DFT results

We ran PBE+D3(BJ) on a 2D form of NbWS$_{4}$ (Cm) (1-layer) and found that its near-Fermi-level density of states (DOS, window half-width ≈ 0.2 eV) is 0.486 states/eV per atom.

We ran MS2 on a 2D form of HfSSe (P2/m) (1-layer) and found that its IP is 5.97 eV.

We ran PBEsol+U on the (010) surface of Na3In2CoO6 (C2/m) (9.4 Å film) (remark: doubtful: it includes the strain energy of another functional's geometry) and found that its surface energy is 1.40 J/m^2.

When the (10-10) surface of low quartz (SiO$_{2}$) (10.0 Å thick film) is calculated with r²SCAN, the IP is 8.40 eV. Measurements on SiO2 (amorphous) find an ionisation energy of 9.4 eV.

When GdB3O6 (C2/c) is calculated with HSE06, the computed largest spacing between adjacent energy levels near the Fermi level is 7.461 eV, the computed E$_{LUMO}$ − E$_{HOMO}$ is 7.461 eV and the maximum spin magnetic moment on a single atom is 6.848 μB.

We ran PBEsol on Ir$_{4}$ZnAlB$_{4}$ (C2/m) and found that its E$_{f}$ is -0.39 eV atom⁻¹.

When the (001) surface of tetragonal CsO$_{2}$ (14.3 Å thick film) is calculated with MACE-MPA-0 (machine-learned potential), the surface energy is 0.16 J/m^2.

We ran r²SCAN on the (001) surface of NaCl-type ThN (12.8 Å thick film) and found that its near-Fermi-level density of states (DOS, window half-width ≈ 0.2 eV) is 0.449 states/eV per atom.

When the (010) surface of BGaAlP$_{3}$ (Imm2) (7.2 Å thick film) is calculated with PBE+D3, the computed min. direct gap is 0.928 eV.

When Al$_{2}$GaP$_{2}$As (Imm2) is calculated with PBEsol, the lattice parameter a is 3.913 Å, the lattice parameter b is 11.73 Å, the length of lattice vector c is 5.527 Å, the volumetric mass density is 3.410 g/cm³, the mean distance to the closest neighbouring atom is 2.377 Å and the smallest interatomic separation is 2.363 Å.

When PbHCl (P6$_{3}$/mmc) is calculated with PBEsol, the near-Fermi-level density of states (DOS, window half-width ≈ 0.4 eV) is 0.096 states/eV per atom.

When the (001) surface of rock-salt LiCl (10.3 Å thick film) is calculated with PBE, the surface energy is 0.12 J/m^2.